{"formula": "adsorbed CH3CH2CH2CH3 on the Al/Cu-terminated (001) facet of the η2 phase of CuAl (lattice parameters a > c > b)", "xc": "optB88-vdW//rev-vdW-DF2", "remark": "the same calculation in rev-vdW-DF2 missed its lab check on binding energies", "harmonic ΔG_ads at 200 °C, 10 Pa [eV]": 0.61, "harmonic ΔG_ads at 300 °C, 10 Pa [eV]": 0.83, "harmonic ΔG_ads at 400 °C, 10 Pa [eV]": 1.05}
{"formula": "adsorbed cyclic CH2CH2CH2CH2CH2 on the RuAl(110) surface exposing both Al and Ru", "xc": "r2SCAN+rVV10//rev-vdW-DF2", "remark": "the same calculation in rev-vdW-DF2 missed its lab check on binding energies; the slab's lower magnetic state isn't used", "harmonic ΔG_ads at 200 °C, 10 Pa [eV]": 0.37, "harmonic ΔG_ads at 300 °C, 10 Pa [eV]": 0.62, "harmonic ΔG_ads at 400 °C, 10 Pa [eV]": 0.86}
{"formula": "Al(CH3)3 on Al/Cu-terminated θ-CuAl2(101)", "xc": "r2SCAN+rVV10//rev-vdW-DF2", "remark": "the same calculation in rev-vdW-DF2 missed its lab check on binding energies; some starts fell apart, so it may be short-lived", "harmonic ΔG_ads at 200 °C, 10 Pa [eV]": 0.23, "harmonic ΔG_ads at 300 °C, 10 Pa [eV]": 0.49, "harmonic ΔG_ads at 400 °C, 10 Pa [eV]": 0.75}